Calculated properties

We ran DFT-r2SCAN on an O atom (bonded to 3 In and 1 Ga at 2.01 to 2.44 Å) in a-InGaZnO4 (undefected host, quenched structure no. 5) (remark: such values missed their lab check; a learned potential made the glass) and found that its quadrupole coupling C_Q of ¹⁷O is 1.83 MHz and its field-gradient asymmetry η is 0.75.
We ran RPBE on rescaled r²SCAN geometries on a free-standing 1.78 nm thick (110) film of cubic molybdenum (Mo) (space group Im-3m, #229) (8-atomic-layer slab, ordered H adsorption on the top side at a coverage of 7.1 × 10¹⁴ atoms/cm²) and found that its density of states at the Fermi level (per atom of the conductor) is 0.805 states/(eV atom).